Computed values

P42/nmc tetragonal HfO2, Er on 6.25% of cation sites, compensating O vacancies on 1.56% of O sites, clamped to the polar phase's (111) plane at +2% biaxial strain, in its own lowest orientation, one quasi-random Hf30Er2O63 cell by r2SCAN+rVV10 (remark: this method missed its lab check; the tetragonal cell is distorted, and is tetragonal only on average) -> mean static dielectric constant at fixed strain 27.4, clamped out-of-plane static dielectric constant, with the fourfold axis tilted about 55° from the normal 24.0, smallest principal static relative permittivity, strain-clamped 19.2, intermediate principal static dielectric constant at constant strain 28.2, maximum principal static dielectric constant, strain-clamped 35.0
P42/nmc tetragonal ZrO2, Al on 12.5% of cation sites, compensating O vacancies on 3.12% of O sites, stress-free, one quasi-random Zr28Al4O62 cell by r2SCAN (remark: the same calculation in r2SCAN+rVV10 missed its lab check; the tetragonal cell is distorted, and is tetragonal only on average) -> mean static dielectric constant at fixed strain 27.8, smallest principal static relative permittivity, strain-clamped 22.7, intermediate principal static dielectric constant at constant strain 28.9, maximum principal static dielectric constant, strain-clamped 31.7
Ce-doped monoclinic Hf0.5Zr0.5O2 (P21/c) with 6.25% of cation sites substituted, clamped to the polar phase's (001) plane at 0% biaxial strain, in its own lowest orientation, one quasi-random Hf15Zr15Ce2O64 cell by LDA (remark: not checked against measurements) -> mean static dielectric constant at fixed strain 19.3, static relative permittivity perpendicular to the film plane, strain held fixed, long axis along the normal and twofold axis lying in the plane 16.2, ε∞ (mean) 5.31, smallest principal static relative permittivity, strain-clamped 15.9, intermediate principal static dielectric constant at constant strain 20.3, maximum principal static dielectric constant, strain-clamped 21.6
ZrO2 (polar orthorhombic, No. 29) doped with Gd on 6.25% of cation sites and F on 3.12% of anion sites, stress-free, one quasi-random Zr30Gd2O62F2 cell by LDA -> mean static dielectric constant at fixed strain 24.2, κ along the long axis a (static, fixed strain) 20.6, static dielectric constant along b at fixed strain 26.1, static dielectric constant parallel to the polarization axis c at constant strain 25.9
perovskite phase of KTaO3, (001) film at +3% biaxial strain, space group Amm2, pseudocubic axes a ≤ b, single domain at 0 K and fixed strain by r2SCAN+rVV10 with PBEsol's Born charges and ε∞ (remark: this method missed its lab check; the soft mode is very sensitive to the pseudopotentials) -> average static dielectric constant 28.2, static dielectric constant perpendicular to the film 35.3, static dielectric tensor component εaa 24.7, static permittivity in the b direction 24.7, c-axis static dielectric constant 35.3
Ti-doped monoclinic HfO2 (P21/c) with 6.25% of cation sites substituted, clamped to the polar phase's (111) plane at +2% biaxial strain, in its own lowest orientation, one quasi-random Hf30Ti2O64 cell by r2SCAN (remark: not checked against measurements) -> mean static dielectric constant at fixed strain 20.2, static relative permittivity perpendicular to the film plane, strain held fixed, long axis inclined about 55° and twofold axis about 55° to the normal, the normal within the obtuse monoclinic angle 21.3, ε∞ (mean) 4.82, smallest principal static relative permittivity, strain-clamped 15.9, intermediate principal static dielectric constant at constant strain 21.8, maximum principal static dielectric constant, strain-clamped 22.7
tetragonal (P42/nmc) HfO2 with Ce on 6.25% of the cation sites, clamped to the polar phase's (111) plane at -2% biaxial strain, in its own lowest orientation, one quasi-random Hf30Ce2O64 cell by r2SCAN+rVV10 (remark: this method missed its lab check; the tetragonal cell is distorted, and is tetragonal only on average) -> mean static dielectric constant at fixed strain 23.3, clamped out-of-plane static dielectric constant, with the fourfold axis tilted about 55° from the normal 19.5, smallest principal static relative permittivity, strain-clamped 16.3, intermediate principal static dielectric constant at constant strain 22.8, maximum principal static dielectric constant, strain-clamped 30.7
B1-MgO/B1-BeO (001) superlattice, 1 and 1 cation planes in turn, stress-free, space group P21, pseudocubic axes a ≤ b, single domain at 0 K and fixed strain by PBEsol (remark: not checked against measurements; the rock-salt cell is probably only metastable; r2SCAN+rVV10 misses the rise in permittivity seen in real (Be,Mg)O films) -> average static dielectric constant 7.95, static εr normal to the layers 7.64, static dielectric tensor component εaa 8.51, static permittivity in the b direction 7.68, c-axis static dielectric constant 7.66
Zn-doped monoclinic ZrO2 (P21/c) with Zn on 3.12% of cation sites and charge-compensating vacancies on 1.56% of O sites, clamped to the polar phase's (111) plane at +2% biaxial strain, in its own lowest orientation, one quasi-random Zr31ZnO63 cell by r2SCAN (remark: not checked against measurements) -> mean static dielectric constant at fixed strain 21.7, static relative permittivity perpendicular to the film plane, strain held fixed, long axis inclined about 55° and twofold axis about 55° to the normal, the normal within the obtuse monoclinic angle 22.8, ε∞ (mean) 4.96, smallest principal static relative permittivity, strain-clamped 18.5, intermediate principal static dielectric constant at constant strain 22.9, maximum principal static dielectric constant, strain-clamped 23.7
monoclinic (P21/c) HfO2 with Mg on 3.12% of the cation sites and compensating vacancies on 1.56% of the O sites, clamped to the polar phase's (001) plane at +2% biaxial strain, in its own lowest orientation, one quasi-random Hf31MgO63 cell by r2SCAN (remark: not checked against measurements) -> mean static dielectric constant at fixed strain 17.4, strain-clamped static permittivity along the film normal, with both the long axis and the twofold axis in the plane of the film 19.5, ε∞ (mean) 4.47, smallest principal static relative permittivity, strain-clamped 14.7, intermediate principal static dielectric constant at constant strain 17.8, maximum principal static dielectric constant, strain-clamped 19.6
TiO2:Al,H (rutile, 1 Al_Ti + 1 H_i in 8 f.u.), lowest arrangement found, stress-free, space group P1, the ideal rutile cell's axes a ≤ b, single domain at 0 K and fixed strain by LDA (remark: the same calculation in r2SCAN+rVV10 missed its lab check; undoped rutile TiO2 comes out much too soft) -> average static dielectric constant 119, static dielectric tensor component εaa 101, static permittivity in the b direction 133, c-axis static dielectric constant 123
polar orthorhombic HfO2 (space group 29) with cation-site Ca at 3.12% and compensating O vacancies on 1.56% of the O sublattice, (001) film at -3% biaxial strain, one quasi-random Hf31CaO63 cell by PBEsol (remark: not checked against measurements) -> mean static dielectric constant at fixed strain 20.3, out-of-plane static dielectric constant at fixed strain 21.9, ε∞ (mean) 5.10, κ along the long axis a (static, fixed strain) 17.9, static dielectric constant along b at fixed strain 21.0, static dielectric constant parallel to the polarization axis c at constant strain 21.9
monoclinic (P21/c) ZrO2 with Ga on 3.12% of the cation sites and F on 1.56% of the anion sites, stress-free, one quasi-random Zr31GaO63F cell by r2SCAN+rVV10 -> mean static dielectric constant at fixed strain 19.4, smallest principal static relative permittivity, strain-clamped 16.0, intermediate principal static dielectric constant at constant strain 20.6, maximum principal static dielectric constant, strain-clamped 21.8
P42/nmc tetragonal HfO2, Fe on 18.8% of cation sites, compensating O vacancies on 4.69% of O sites, stress-free, one quasi-random Hf26Fe6O61 cell by PBEsol (remark: the same calculation in r2SCAN+rVV10 missed its lab check; the tetragonal cell is distorted, and is tetragonal only on average; the gap is narrow, which makes responses unsure) -> mean static dielectric constant at fixed strain 34.8, smallest principal static relative permittivity, strain-clamped 23.7, intermediate principal static dielectric constant at constant strain 29.9, maximum principal static dielectric constant, strain-clamped 50.9
polar o-ZrO2 with 12.5% of the cations replaced by Te, stress-free, one quasi-random Zr28Te4O64 cell by PBEsol -> mean static dielectric constant at fixed strain 30.3, κ along the long axis a (static, fixed strain) 30.5, static dielectric constant along b at fixed strain 32.4, static dielectric constant parallel to the polarization axis c at constant strain 28.1
monoclinic (P21/c) HfO2 with Ge on 18.8% of the cation sites, stress-free, one quasi-random Hf26Ge6O64 cell by HSE06 (remark: the monoclinic phase is strongly distorted) -> mean static dielectric constant at fixed strain 17.2, smallest principal static relative permittivity, strain-clamped 14.5, intermediate principal static dielectric constant at constant strain 17.8, maximum principal static dielectric constant, strain-clamped 19.4
tetragonal (P42/nmc) HfO2 with Ti on 18.8% of the cation sites, stress-free, one quasi-random Hf26Ti6O64 cell by PBEsol (remark: the same calculation in r2SCAN+rVV10 missed its lab check; the tetragonal cell is distorted, and is tetragonal only on average; the cell is held, and may deform if free) -> mean static dielectric constant at fixed strain 39.5, smallest principal static relative permittivity, strain-clamped 20.2, intermediate principal static dielectric constant at constant strain 34.9, maximum principal static dielectric constant, strain-clamped 63.4
monoclinic Hf0.5Zr0.5O2 (P21/c) alloyed with Y and Ta at 3.12% and 3.12% of the metal sites, respectively, stress-free, one quasi-random Hf15Zr15YTaO64 cell by r2SCAN+rVV10 -> mean static dielectric constant at fixed strain 18.7, smallest principal static relative permittivity, strain-clamped 15.3, intermediate principal static dielectric constant at constant strain 19.6, maximum principal static dielectric constant, strain-clamped 21.3
perovskite CaTiO3 with 2 La for Ca and 1 Ca vacancy in 8 formula units, lowest arrangement found, stress-free, space group Pmm2, pseudocubic axes a ≤ b ≤ c, single domain at 0 K and fixed strain by PBEsol (remark: the same calculation in r2SCAN+rVV10 missed its lab check; the perovskite cell's tilts and polarity may come from its cation order; a very soft mode makes the permittivity uncertain along one axis; the cell is polar, so this may be a frozen ferroelectric's response; r2SCAN+rVV10 overestimates undoped CaTiO3's permittivity) -> average static dielectric constant 115, static dielectric tensor component εaa 189, static permittivity in the b direction 110, c-axis static dielectric constant 44.9
polar orthorhombic (Pca21) ZrO2 with Gd on 6.25% of the cation sites and compensating vacancies on 1.56% of the O sites, (001) film at -1% biaxial strain, one quasi-random Zr30Gd2O63 cell by r2SCAN+rVV10 (remark: not checked against measurements) -> mean static dielectric constant at fixed strain 26.6, out-of-plane static dielectric constant at fixed strain 33.2, ε∞ (mean) 4.98, κ along the long axis a (static, fixed strain) 20.6, static dielectric constant along b at fixed strain 26.0, static dielectric constant parallel to the polarization axis c at constant strain 33.2
Si-substituted ZrO2 with the tetragonal P42/nmc structure and an Si cation fraction of 6.25%, clamped to the polar phase's (001) plane at 0% biaxial strain, in its own lowest orientation, one quasi-random Zr30Si2O64 cell by LDA (remark: the same calculation in r2SCAN+rVV10 missed its lab check; the tetragonal cell is distorted, and is tetragonal only on average) -> mean static dielectric constant at fixed strain 32.4, zero-frequency out-of-plane permittivity, strain-clamped, with in-plane fourfold axis 36.9, smallest principal static relative permittivity, strain-clamped 19.8, intermediate principal static dielectric constant at constant strain 33.5, maximum principal static dielectric constant, strain-clamped 44.0
perovskite BaTiO3 with 1 Ti replaced by Ge in a supercell of 8 formula units, stress-free, space group R3m, pseudocubic axes a ≤ b ≤ c, single domain at 0 K and fixed strain by LDA (remark: the same calculation in r2SCAN+rVV10 missed its lab check; the cell is polar, so this may be a frozen ferroelectric's response) -> average static dielectric constant 113, static dielectric tensor component εaa 113, static permittivity in the b direction 113, c-axis static dielectric constant 113
rutile-structured TiO2 with Ti-site co-substitution of 4 Sc and 4 Ta per 8-f.u. supercell, lowest arrangement found, stress-free, space group P-421m, the ideal rutile cell's axes a ≤ b, single domain at 0 K and fixed strain by LDA (remark: the same calculation in r2SCAN+rVV10 missed its lab check; undoped rutile TiO2 comes out much too soft) -> average static dielectric constant 33.5, static dielectric tensor component εaa 35.2, static permittivity in the b direction 35.2, c-axis static dielectric constant 30.3
polar orthorhombic (Pca21) Hf0.5Zr0.5O2 with La on 6.25% of the cation sites and compensating vacancies on 1.56% of the O sites, (001) film at -3% biaxial strain, one quasi-random Hf15Zr15La2O63 cell by PBEsol (remark: not checked against measurements) -> mean static dielectric constant at fixed strain 23.4, out-of-plane static dielectric constant at fixed strain 26.2, ε∞ (mean) 5.33, κ along the long axis a (static, fixed strain) 20.4, static dielectric constant along b at fixed strain 23.7, static dielectric constant parallel to the polarization axis c at constant strain 26.2
anatase TiO2, (112) film at -3% biaxial strain, space group C2/c, the ideal anatase cell's axes a ≤ b, single domain at 0 K and fixed strain by LDA (remark: the same calculation in r2SCAN+rVV10 missed its lab check) -> average static dielectric constant 41.0, static dielectric constant perpendicular to the film 54.2, static dielectric tensor component εaa 48.3, static permittivity in the b direction 48.3, c-axis static dielectric constant 26.5
P42/nmc tetragonal Hf0.5Zr0.5O2, Sr on 3.12% of cation sites, compensating O vacancies on 1.56% of O sites, clamped to the polar phase's (111) plane at -3% biaxial strain, in its own lowest orientation, one quasi-random Zr16Hf15SrO63 cell by r2SCAN (remark: the same calculation in r2SCAN+rVV10 missed its lab check; the tetragonal cell is distorted, and is tetragonal only on average) -> mean static dielectric constant at fixed strain 23.4, clamped out-of-plane static dielectric constant, with the fourfold axis tilted about 55° from the normal 21.1, smallest principal static relative permittivity, strain-clamped 17.7, intermediate principal static dielectric constant at constant strain 24.4, maximum principal static dielectric constant, strain-clamped 28.1
Sn-substituted Ruddlesden-Popper Sr3Ti2O7 (2 Sn on Ti sites per 2 f.u.), lowest arrangement found, stress-free, space group P21/m, the ideal Ruddlesden-Popper cell's axes a ≤ b, single domain at 0 K and fixed strain by r2SCAN+rVV10 with PBEsol's Born charges and ε∞ (remark: this method missed its lab check) -> average static dielectric constant 24.3, static dielectric tensor component εaa 27.6, static permittivity in the b direction 27.6, c-axis static dielectric constant 17.8
Hf0.5Zr0.5O2 in the monoclinic P21/c phase with cation-site fractions of 12.5% Gd and 6.25% Ge and a compensating O-site vacancy fraction of 3.12%, stress-free, one quasi-random Hf13Zr13Gd4Ge2O62 cell by r2SCAN+rVV10 (remark: the cell is held, and may deform if free) -> mean static dielectric constant at fixed strain 18.4, smallest principal static relative permittivity, strain-clamped 15.8, intermediate principal static dielectric constant at constant strain 18.9, maximum principal static dielectric constant, strain-clamped 20.6
P42/nmc tetragonal ZrO2:N (3.12% of anion sites) with charge-compensating V_O (1.56% of O sites), stress-free, Zr32O61N2 cell by LDA (remark: the same calculation in r2SCAN+rVV10 missed its lab check) -> mean static dielectric constant at fixed strain 38.6, smallest principal static relative permittivity, strain-clamped 21.8, intermediate principal static dielectric constant at constant strain 45.3, maximum principal static dielectric constant, strain-clamped 48.6
oxygen-deficient Mg-doped rutile TiO2 (1 Ti-site Mg and 1 O vacancy in 16 f.u.), lowest arrangement found, stress-free, space group Cm, the ideal rutile cell's axes a ≤ b, single domain at 0 K and fixed strain by LDA (remark: the same calculation in r2SCAN+rVV10 missed its lab check; undoped rutile TiO2 comes out much too soft) -> average static dielectric constant 183, static dielectric tensor component εaa 132, static permittivity in the b direction 132, c-axis static dielectric constant 284
monoclinic HfO2 (P21/c) alloyed with Gd and Ta at 6.25% and 6.25% of the metal sites, respectively, stress-free, one quasi-random Hf28Gd2Ta2O64 cell by PBEsol -> mean static dielectric constant at fixed strain 19.0, smallest principal static relative permittivity, strain-clamped 15.4, intermediate principal static dielectric constant at constant strain 19.8, maximum principal static dielectric constant, strain-clamped 21.8
rutile TiO2, (100) film strained 50% of the way to the lattice of IrO2, space group Pnn2, the ideal rutile cell's axes, single domain at 0 K and fixed strain by PBEsol (remark: the same calculation in r2SCAN+rVV10 missed its lab check; functionals give different space groups; the cell is polar, so this may be a frozen ferroelectric's response; undoped rutile TiO2 comes out much too soft) -> average static dielectric constant 116, static dielectric constant perpendicular to the film 130, static dielectric tensor component εaa 130, static permittivity in the b direction 123, c-axis static dielectric constant 94.7